First-principles data

crystal  symmetry  case  functional  remark  result
2H-NbS₂  P6₃/mmc, no. 194  substitutional F on the S site (FS), 1 in 16  optB88-vdW  doubtful: the cells may differ in a second way, such as a distortion that only some of them made, so their differences needn't come from the stated change  D(E) averaged from about 0.4 eV below to about 0.4 eV above EF 0.621 states/eV per atom
K₂BaBiH  P2/m, no. 10  substitutional La on the Ba site (LaBa), 1 in 6  LDA  doubtful: it includes the strain energy of another functional's geometry  substitutional energy 0.73 eV
(010)-oriented Sc₂S₂Te surface  Immm, no. 71  5.1 Å film  HSE06  -  computed band gap 2.64 eV
La₂Rh₃AuGa₄  P4̄m2, no. 115  neutral La vacancy (VLa), 30-atom cell  r2SCAN  -  mean radial displacement of the defect's first coordination shell (positive outward) -0.043 Å; maximum atomic displacement in the host lattice 0.186 Å